Simulation summary

Task: estimate the r²SCAN result for V migration by the interstitial mechanism in TiN [Fm-3m].
Answer: Bader charge of V (in the lowest state) 0.94 e, magnetic moment of V (in the lowest state) 0 μB, relaxation volume (in the lowest state) 19.4 Å³, shortest V-N distance (in the lowest state) 1.88 Å and shortest V-Ti distance (in the lowest state) 1.94 Å